First-principles data

Compound	Symmetry	Case	Functional	Density of states within about 0.2 eV of the Fermi level [states/eV per atom]
cubic Bi5Se8(001) surface	F-43m	11.9-Å-thick slab	DFT-r2SCAN	0.394